Calculated properties

At the r2SCAN+DMFT at 600 K, paramagnetic, with an assumed rate for phonons level, V6O7 [R-3] (double counting: following, bands: r2scan, kelvin: 600) shows a Seebeck coefficient at 600 K by DMFT of 85 μV/K.